Calculations on rhodium thermal ALD on a Rh(211) substrate with [Rh(Cp)(cod)] as precursor and O3 and H2 as first and second co-reactants (doses: 10 Pa for 2 s then 100 Pa for 10 s then 100 Pa for 10 s, with 5 s purges, cod: 1,5-cyclooctadiene) with a mean-field microkinetic model on optB88-vdW//rev-vdW-DF2 (worse than guessing on published processes) (remark: this model missed its lab check; every site acts as a step edge in the model; the precursor already loosens a ligand as it lands; the model has no sink for the precursor's carbon, so any that stays limits growth; saturation is unsure, as dense layers rebuild the surface; self-limited growth) yield a net Rh growth per cycle (300 °C) of 1.6 atoms/nm² and a net Rh growth per cycle (400 °C) of 1.5 atoms/nm².